First-principles data

Within r2SCAN meta-GGA, Zr6Rh2Pt (I422) is found to have a theoretical density of 8.76 g/cc, a formation energy with respect to competing phases of -1 meV atom⁻¹, a cohesive energy (E_coh) of 6.30 eV per atom and a DOS(EF) of 1.27 per eV per atom.
TiSnS3 (P21/m) was studied in r2SCAN+rVV10, where its theoretical density equals 3.66 g/cc, its formation energy with respect to competing phases equals 55 meV atom⁻¹ and its cohesive energy (E_coh) equals 4.59 eV per atom.